Computed values

freestanding (10$\bar{1}$0)-oriented film of wurtzite GaN (P63mc, 6 cation layers thick), p(2×1), clean surfaces, 1 Sc on Ga sites per 33 Å², dopants in the central layers; one-shot HSE06 on r²SCAN+rVV10 orbitals and geometries (remark: not checked against measurements); solution energy (taking up rock-salt ScN and giving off wurtzite GaN) 1.005 eV per Sc